Computed values

Task: estimate the LAK with a full core hole on r2SCAN geometries result for an O atom (neighbours Zn at 1.92 Å (which has 4 O), Zn at 1.98 Å (4 O), Zn at 1.98 Å (4 O), Zn at 1.99 Å (4 O)) in amorphous In-Zn oxide (In:Zn = 1:2) (defect-free, quenched sample 7, rearranged to a lower form, 1 eV broadening, energy scale calibrated to ZnO's measured peak) (remark: such values missed their lab check; a learned potential made the glass).
Answer: rising-edge energy at 0.25 Mb in the O K-edge absorption spectrum 531.97 eV, O K-edge XAS intensity-weighted average energy (IWAE, 528–548 eV) 538.86 eV, oxygen K-edge absorption peak energy (1st of 4 peaks) 534.2 eV, energy position of oxygen K-edge XANES peak 2 of 4 537.8 eV, position of the 3rd of 4 oxygen K-edge X-ray absorption peaks 541.5 eV and energy of the 4th of 4 peaks in the oxygen K-edge X-ray absorption spectrum 547.0 eV

Task: estimate the LAK with a full core hole on r2SCAN geometries result for an O atom (neighbours Zn at 1.90 Å (which has 4 O), Zn at 1.99 Å (4 O), In at 2.14 Å (6 O), In at 2.42 Å (6 O)) in In-Ga-Zn oxide (amorphous, 3:2:1 metal atomic ratio) (quenched, defect-free, sample ID 7, 1 eV broadening applied, energy calibrant: measured ZnO peak) (remark: such values missed their lab check; a learned potential made the glass).
Answer: rising-edge energy at 0.25 Mb in the O K-edge absorption spectrum 531.51 eV, O K-edge XAS intensity-weighted average energy (IWAE, 528–548 eV) 538.44 eV, oxygen K-edge absorption peak energy (1st of 3 peaks) 533.8 eV, energy position of oxygen K-edge XANES peak 2 of 3 537.4 eV and position of the 3rd of 3 oxygen K-edge X-ray absorption peaks 542.5 eV

Q: What does LAK with a full core hole on r2SCAN geometries give for an O atom (neighbours Ga at 1.84 Å (which has 4 O), Ga at 1.88 Å (5 O), In at 2.18 Å (5 O)) in amorphous In-Ga-Zn oxide (In:Ga:Zn = 1:2:1) (defect-free, quenched sample 5, 1 eV broadening, energy scale calibrated to ZnO's measured peak) (remark: such values missed their lab check; a learned potential made the glass)?
A: The rising-edge energy at 0.25 Mb in the O K-edge absorption spectrum is 531.92 eV, the O K-edge XAS intensity-weighted average energy (IWAE, 528–548 eV) is 538.61 eV, the oxygen K-edge absorption peak energy (1st of 4 peaks) is 532.9 eV, the energy position of oxygen K-edge XANES peak 2 of 4 is 535.8 eV, the position of the 3rd of 4 oxygen K-edge X-ray absorption peaks is 538.0 eV and the energy of the 4th of 4 peaks in the oxygen K-edge X-ray absorption spectrum is 545.5 eV.

Task: estimate the LAK with a full core hole on r2SCAN geometries result for an O atom (neighbours Ga at 1.85 Å (which has 4 O), Ga at 1.87 Å (4 O), Ga at 1.91 Å (5 O); 2.41 Å from the defect) at an O vacancy (charge +2; the missing O was bonded to 1 In and 3 Ga; nearest metals Ga at 2.1 Å, Ga at 2.2 Å, Ga at 2.3 Å, In at 2.5 Å and Ga at 3.1 Å) in amorphous In-Ga-Zn oxide (In:Ga:Zn = 1:4:1) (1 eV broadening, energy scale calibrated to ZnO's measured peak) (remark: such values missed their lab check; a learned potential made the glass; includes a lasting rearrangement of the glass).
Answer: rising-edge energy at 0.25 Mb in the O K-edge absorption spectrum 532.80 eV, O K-edge XAS intensity-weighted average energy (IWAE, 528–548 eV) 538.89 eV, oxygen K-edge absorption peak energy (1st of 2 peaks) 534.9 eV and energy position of oxygen K-edge XANES peak 2 of 2 538.1 eV

Task: estimate the r2SCAN with a full core hole result for an O atom (neighbours Ga at 1.90 Å (which has 5 O), Ga at 1.91 Å (4 O), In at 2.25 Å (6 O), In at 2.43 Å (6 O); 3.97 Å from the defect) at an O vacancy (charge +2; the missing O was bonded to 1 In and 2 Ga; nearest metals Ga at 2.1 Å, In at 2.4 Å, Ga at 2.6 Å, In at 3.3 Å and In at 3.3 Å) in amorphous oxide of In and Ga in the atomic ratio 2:1 (1 eV broadening, energies calibrated against the measured ZnO peak) (remark: such values missed their lab check; a learned potential made the glass).
Answer: rising-edge energy at 0.25 Mb in the O K-edge absorption spectrum 532.25 eV, O K-edge XAS intensity-weighted average energy (IWAE, 528–548 eV) 538.75 eV, oxygen K-edge absorption peak energy (1st of 3 peaks) 533.8 eV, energy position of oxygen K-edge XANES peak 2 of 3 537.7 eV and position of the 3rd of 3 oxygen K-edge X-ray absorption peaks 544.4 eV

Q: What does LAK with a full core hole on r2SCAN geometries give for an O atom (neighbours Ga at 1.84 Å (which has 4 O), Ga at 1.84 Å (4 O), Zn at 2.02 Å (4 O)) in low-density amorphous structure of InGaZnO₄ at 5.24 grams per cubic centimetre (quenched, defect-free, sample ID 7, 1 eV broadening applied, energy calibrant: measured ZnO peak) (remark: such values missed their lab check; a learned potential made the glass)?
A: The rising-edge energy at 0.25 Mb in the O K-edge absorption spectrum is 532.52 eV, the O K-edge XAS intensity-weighted average energy (IWAE, 528–548 eV) is 538.38 eV, the oxygen K-edge absorption peak energy (1st of 2 peaks) is 535.0 eV and the energy position of oxygen K-edge XANES peak 2 of 2 is 546.4 eV.

Q: What does LAK with a full core hole on r2SCAN geometries give for an O atom (neighbours In at 2.05 Å (which has 6 O), In at 2.09 Å (5 O), In at 2.13 Å (6 O), In at 2.45 Å (6 O)) in amorphous oxide of In and Zn in the atomic ratio 2:1 (quenched, defect-free, sample ID 3, 1 eV broadening applied, energy calibrant: measured ZnO peak) (remark: such values missed their lab check; a learned potential made the glass)?
A: The rising-edge energy at 0.25 Mb in the O K-edge absorption spectrum is 531.65 eV, the O K-edge XAS intensity-weighted average energy (IWAE, 528–548 eV) is 538.51 eV, the oxygen K-edge absorption peak energy (1st of 3 peaks) is 533.7 eV, the energy position of oxygen K-edge XANES peak 2 of 3 is 537.3 eV and the position of the 3rd of 3 oxygen K-edge X-ray absorption peaks is 539.2 eV.

Q: What does r2SCAN with half a core hole give for an O atom (neighbours In at 1.99 Å (which has 4 O), In at 2.15 Å (5 O), In at 2.21 Å (5 O); 1.94 Å from the defect) at an O vacancy (charge +2; the missing O was bonded to 3 In; nearest metals In at 1.9 Å, In at 2.0 Å, In at 2.2 Å, In at 3.7 Å and In at 3.9 Å) in amorphous oxide of In and Zn in the atomic ratio 5:1 (1 eV broadening, energies calibrated against the measured ZnO peak) (remark: such values missed their lab check; a learned potential made the glass)?
A: The rising-edge energy at 0.25 Mb in the O K-edge absorption spectrum is 530.50 eV, the O K-edge XAS intensity-weighted average energy (IWAE, 528–548 eV) is 537.92 eV, the oxygen K-edge absorption peak energy (1st of 3 peaks) is 532.7 eV, the energy position of oxygen K-edge XANES peak 2 of 3 is 536.1 eV and the position of the 3rd of 3 oxygen K-edge X-ray absorption peaks is 540.0 eV.

Task: estimate the LAK with a full core hole on r2SCAN geometries result for an O atom (neighbours Ga at 1.83 Å (which has 4 O), Zn at 1.94 Å (4 O), In at 2.11 Å (5 O); 3.02 Å from the defect) at an O vacancy (charge +2; the missing O was bonded to 1 In, 2 Ga and 1 Zn; nearest metals Ga at 2.1 Å, Ga at 2.3 Å, In at 2.7 Å, Ga at 3.0 Å and Zn at 3.0 Å) in In-Ga-Zn oxide (amorphous, 2:1:1 metal atomic ratio) (1 eV broadening, energies calibrated against the measured ZnO peak) (remark: such values missed their lab check; a learned potential made the glass; includes a lasting rearrangement of the glass).
Answer: rising-edge energy at 0.25 Mb in the O K-edge absorption spectrum 531.71 eV, O K-edge XAS intensity-weighted average energy (IWAE, 528–548 eV) 538.40 eV, oxygen K-edge absorption peak energy (1st of 3 peaks) 533.9 eV, energy position of oxygen K-edge XANES peak 2 of 3 538.5 eV and position of the 3rd of 3 oxygen K-edge X-ray absorption peaks 546.5 eV

Q: What does r2SCAN with half a core hole give for an O atom (neighbours Ga at 1.84 Å (which has 4 O), Ga at 1.87 Å (4 O), Ga at 1.88 Å (4 O)) in amorphous oxide of Ga and Zn in the atomic ratio 2:1 (quenched, defect-free, sample ID 1, 1 eV broadening applied, energy calibrant: measured ZnO peak) (remark: such values missed their lab check; a learned potential made the glass)?
A: The rising-edge energy at 0.25 Mb in the O K-edge absorption spectrum is 533.54 eV, the O K-edge XAS intensity-weighted average energy (IWAE, 528–548 eV) is 539.45 eV, the oxygen K-edge absorption peak energy (1st of 3 peaks) is 536.1 eV, the energy position of oxygen K-edge XANES peak 2 of 3 is 538.8 eV and the position of the 3rd of 3 oxygen K-edge X-ray absorption peaks is 547.0 eV.

Q: What does r2SCAN with a full core hole give for an O atom (neighbours Ga at 1.95 Å (which has 5 O), In at 2.14 Å (5 O), In at 2.23 Å (6 O)) in amorphous oxide of In and Ga in the atomic ratio 1:2 (quenched, defect-free, sample ID 5, 1 eV broadening applied, energy calibrant: measured ZnO peak) (remark: such values missed their lab check; a learned potential made the glass)?
A: The rising-edge energy at 0.25 Mb in the O K-edge absorption spectrum is 531.39 eV, the O K-edge XAS intensity-weighted average energy (IWAE, 528–548 eV) is 538.32 eV, the oxygen K-edge absorption peak energy (1st of 3 peaks) is 534.3 eV, the energy position of oxygen K-edge XANES peak 2 of 3 is 538.4 eV and the position of the 3rd of 3 oxygen K-edge X-ray absorption peaks is 545.3 eV.